Task: estimate the DD-RSH-CAM result for the Ir_{Zn} defect in sphalerite zinc monoselenide.
Answer: nearest-neighbour Ir–Se distance, charge state +2 2.37 Å, off-center displacement of Ir (charge state +2) 0.08 Å, nearest-neighbour Ir–Se distance, charge state +1 2.40 Å, off-center displacement of Ir (charge state +1) 0.01 Å, nearest-neighbour Ir–Se distance, charge state 0 2.48 Å and off-center displacement of Ir (charge state 0) 0.02 Å

Q: What does DD-RSH-CAM give for the Ir_{Sb} defect in orthorhombic diantimony triselenide (Pnma) (4c site, 6-fold coordinated by selenium, average site–Se distance 2.95 Å) (remark: this charge state isn't settled)?
A: The nearest-neighbour Ir–Se distance, charge state -2 is 2.44 Å, the off-center displacement of Ir (charge state -2) is 1.52 Å, the nearest-neighbour Ir–Se distance, charge state -4 is 2.44 Å and the off-center displacement of Ir (charge state -4) is 0.18 Å.